First-principles data

compound & space group & method & Debye temperature from elastic constants [K] & experiment \\
\hline
bcc Fe & - & PBEsol & 528.2 & Debye temperature = 470 K (α (bcc), ferromagnetic) \\
Ga1 In2 Sb3 & Imm2 & PBEsol & 209.2 & - \\
TiNbS4 & Cmmm & PET-OMat-S (machine-learned potential) & 330.6 & - \\
BaInO2I & Cmcm & PBEsol & 199.0 & - \\
Ti1 V1 W2 & P2/m & PBE & 301.6 & - \\
Ga5 In3 N8 & Pm & MACE-MPA-0 (machine-learned potential) & 471.1 & - \\
Al4 Ga4 N7 P1 & Cm & MACE-MPA-0+D3(BJ) (machine-learned potential) & 614.5 & - \\
Mg1 O4 Sn3 & Cm & PBE & 235.4 & - \\
O3 Sn1 Ti1 & Imma & PBE & 511.9 & - \\
Hf1 N3 Zr2 & Immm & PBEsol & 601.4 & - \\
Al2 Ga5 In1 Sb8 & Cm & PET-OMat-S+D3(BJ) (machine-learned potential) & 239.8 & - \\
Al2 As1 Sb1 & C222 & PET-OMat-S (machine-learned potential) & 325.6 & - \\
K2 Nb1 O6 Ta1 & P4/mmm & SevenNet-0 (machine-learned potential) & 608.8 & - \\
C3 Si7 & R3m & BLYP & 707.6 & - \\
Al1 Co1 Ir1 Ta1 & P4mm & PBEsol & 398.6 & - \\
Pb1 Te1 & Fm-3m & LDA & 192.1 & Debye temperature = 136 K (from elastic constants, ultrasonic wave velocity) \\
N2 Si1 Zn1 & P3m1 & optB88-vdW & 662.8 & - \\
C2 Ti1 Zr1 & P4/mmm & PBE & 773.5 & - \\
hexagonal VB$_{2}$ & - & r²SCAN+rVV10 & 1171 & Debye temperature = 880 K \\
Al4 N5 Y1 & I4/m & PBE & 796.8 & - \\
LiCaP & P-62m & PBEsol & 536.8 & - \\
potarite (PdHg) & - & PBEsol & 208.2 & - \\
WNbC2 & P4/mmm & r2SCAN & 622.0 & - \\
O4 Sc1 Ta1 & P2$_{1}$ & PBEsol & 549.6 & - \\